{"compound": "tetragonal La₂Ag₃Ga₄Al", "space_group": "P4̄m2, no. 115", "method": "r2SCAN meta-GGA", "CIELAB lightness L*": 78, "a*": 3, "colour coordinate b*": 1, "chroma C*": 3}
{"compound": "ThPtSn", "space_group": "F-43m", "method": "r2SCAN meta-GGA", "bulk modulus [GPa]": 117}
{"compound": "Eu3Ag2In9", "space_group": "Immm", "method": "r2SCAN meta-GGA", "magnetic moment [μ_B/atom]": 0.0}
{"compound": "orthorhombic CaTi₂O₂(PO₄)₂", "space_group": "Fdd2, no. 43", "method": "r2SCAN meta-GGA", "elastic constant C44 [GPa]": 66.1, "elastic constant C55 [GPa]": 94.3, "elastic constant C66 [GPa]": 76.9}
{"compound": "tetragonal CsMnBr₂Cl", "space_group": "P4/mmm, no. 123", "method": "r2SCAN+U+rVV10 shifted to the HSE06 gap", "optical absorption edge at 1 μm⁻¹ (direct transitions only) [eV]": 4.84, "computed E_onset − Eg [eV]": 0.42, "optical absorption edge at 10 μm⁻¹ (direct transitions only) [eV]": 5.15, "589 nm absorption coefficient due to k-conserving transitions [per μm]": 0.00, "ideal solar cell efficiency for a 0.5 μm thick absorber with direct absorption only [%]": 0.0}
{"compound": "tetragonal NiRuIrPt", "space_group": "P4mm, no. 99", "method": "r2SCAN meta-GGA", "interband contribution to ε2 at 0.5 eV": 167, "interband contribution to ε2 at 0.75 eV": 135, "interband contribution to ε2 at 1 eV": 96, "interband contribution to ε2 at 1.25 eV": 72, "interband contribution to ε2 at 1.5 eV": 54, "interband contribution to ε2 at 2 eV": 34}
{"compound": "W4Rh5Cu", "space_group": "Pmmm", "method": "r2SCAN meta-GGA", "ħω_p (intraband, unscreened) [eV]": 5.62, "minimum unscreened ħω_p over polarizations [eV]": 4.18, "ħω of the lowest plasmon [eV]": 10.51, "−ε1/ε2 at 633 nm": 0.04, "solar energy absorption of an opaque layer [%]": 34, "fraction of daylight transmitted by a 10-nm-thick film [%]": 12}
{"compound": "Ba2Zn2Sb3", "space_group": "C2/m", "method": "r2SCAN+rVV10", "shear modulus [GPa]": 25.9, "Young's modulus of elasticity [GPa]": 64.3, "Poisson coefficient": 0.24, "volumetric mass density [g/cm³]": 5.84, "bulk modulus [GPa]": 41.3, "universal anisotropy index (5G_V/GR + KV/KR − 6)": 0.33}